Formula	Space group	Case	Functional	Work function φ [eV]
GdY5	No. 38	(010) slab, 3.6 Å film	r2SCAN meta-GGA	2.76
WMoSi4	No. 65	(010) slab, 15.8 Å film	DFT (PBEsol)	4.60
WVO4	Cmmm	(010) surface, 3.4 Å film	DFT (PBE)	4.85
TaMo3N4	No. 164	(10-10) slab, 4.9 Å film	WC	4.25
HfPtGe2	No. 31	(100) slab, 7.7 Å film	r2SCAN meta-GGA	4.44
zirconium	-	thin film exposing the (10-11) face, about 10 Å thick, with Y for the outermost Zr	DFT (PBE)	3.38
Ta2WN3	-	thin film exposing the (10-10) face, about 9 Å thick (on the ordered crystal's own axes), with As for the outermost N	DFT (PBEsol)	4.70
B33 ZrNi	No. 63	(010) slab, 20.0 Å film	DFT-LDA	3.86
nickel monosilicide	-	thin film exposing the (001) face, about 11 Å thick	DFT (PBE)	4.40